DFT results

Q: What does r²SCAN give for MgBe2N2 [P-3m1]?
A: The per-axis rms displacement of Mg atoms from equilibrium at 0 K is 0.047 Å, the per-axis rms displacement of Be atoms from equilibrium at 0 K is 0.057 Å and the per-axis rms displacement of N atoms from equilibrium at 0 K is 0.048 Å.

Task: estimate the r²SCAN result for TmCuSi [P63/mmc].
Answer: per-axis rms displacement of Tm atoms from equilibrium at 0 K 0.034 Å, per-axis rms displacement of Cu atoms from equilibrium at 0 K 0.046 Å and per-axis rms displacement of Si atoms from equilibrium at 0 K 0.050 Å

Q: What does r²SCAN give for PbUO4 [Pbcm]?
A: The per-axis rms displacement of Pb atoms from equilibrium at 0 K is 0.039 Å, the per-axis rms displacement of U atoms from equilibrium at 0 K is 0.027 Å and the per-axis rms displacement of O atoms from equilibrium at 0 K is 0.065 Å.

Q: What does r²SCAN give for double perovskite Sr2YTaO6?
A: The per-axis rms displacement of Sr atoms from equilibrium at 0 K is 0.042 Å, the per-axis rms displacement of Y atoms from equilibrium at 0 K is 0.033 Å, the per-axis rms displacement of Ta atoms from equilibrium at 0 K is 0.027 Å and the per-axis rms displacement of O atoms from equilibrium at 0 K is 0.060 Å.

Task: estimate the r²SCAN result for NaCdVO4 [Cmcm].
Answer: per-axis rms displacement of Na atoms from equilibrium at 0 K 0.075 Å, per-axis rms displacement of Cd atoms from equilibrium at 0 K 0.039 Å, per-axis rms displacement of V atoms from equilibrium at 0 K 0.039 Å and per-axis rms displacement of O atoms from equilibrium at 0 K 0.064 Å

Task: estimate the r²SCAN result for Zn3Ga2Se6 [R3].
Answer: per-axis rms displacement of Zn atoms from equilibrium at 0 K 0.049 Å, per-axis rms displacement of Ga atoms from equilibrium at 0 K 0.044 Å and per-axis rms displacement of Se atoms from equilibrium at 0 K 0.043 Å

Q: What does r2SCAN+rVV10 give for LaY2ScSe6 [R3]?
A: The per-axis rms displacement of La atoms from equilibrium at 0 K is 0.040 Å, the per-axis rms displacement of Y atoms from equilibrium at 0 K is 0.042 Å, the per-axis rms displacement of Sc atoms from equilibrium at 0 K is 0.050 Å and the per-axis rms displacement of Se atoms from equilibrium at 0 K is 0.046 Å.

Q: What does r²SCAN give for Sm3FeAlS7 [P63]?
A: The per-axis rms displacement of Sm atoms from equilibrium at 0 K is 0.037 Å, the per-axis rms displacement of Fe atoms from equilibrium at 0 K is 0.051 Å, the per-axis rms displacement of Al atoms from equilibrium at 0 K is 0.050 Å and the per-axis rms displacement of S atoms from equilibrium at 0 K is 0.051 Å.